Computed values

According to PBE, trigonal GaAlBN3 (P3m1) (under an applied pressure of 1.5 GPa) has a volume of 9 Å³ per atom.
At the PBE level, cubic CeB6 (Pm-3m) shows a largest spin moment on one atom of 0.601 μB. Measurements on CeB6 (Pm-3m) find an ordered moment of 0.7 μB (CaB6 type, for Ce, 1.3 K).
At the MEAM (force field) level, TiN (-1.5% isotropic strain within the (001) plane) shows an energy relative to the unstrained cell of 10.46 meV/atom and a mean in-plane stress, positive in tension of -12.11 GPa.
At the PBEsol level, rhombohedral Mg2GeSiO6 (R3) (-2% isotropic strain within the (0001) plane) shows a lattice constant a of 4.765 Å, a lattice constant c of 13.80 Å, a density of 4.504 g/cm³, a mean distance to the nearest neighbour of 1.835 Å, a shortest distance from Si to its first shell of neighbours of 1.759 Å and a longest distance from Si to its first shell of neighbours of 1.830 Å.